Simulation summary

At the MS-B86bl level, Sr4IrRuO8 (Cmmm) shows a DOS within ~0.4 eV of E_F of 0.276 states/eV per atom, a degree of spin polarisation around E_F of -29.95 % and a largest on-site spin moment of 1.483 μ_B.
At the r2SCAN+D4 level, the (101) facet of Cu2GaLa2 (#127) (d_slab = 3.5 Å) shows a workfunction of 2.63 eV.
At the r2SCAN+rVV10 level, Ni_{Zn} (site 2 of 2) in 4H-SZn (#186) (1 out of 16) (remark: doubtful: the run may have ended in a false, metastable or unconverged electronic or spin state) shows a calculated widest band gap in the vicinity of the Fermi level of 1.348 eV and a calculated HOMO-LUMO gap of 0.000 eV. Measurements on undoped SZn (4H, P63mc) find a band gap of 3.85 eV.
According to r2SCAN, MoNb5Pt2 (#115) has a theoretical density of 11.63 g/cc, a mean NN distance of 2.632 angstrom, a lattice constant a of 5.142 angstrom, a lattice constant c of 5.134 angstrom, an avg. distance from Mo to its 14 NNs of 2.984 angstrom and an avg. distance from Nb to its 14 NNs of 2.988 angstrom.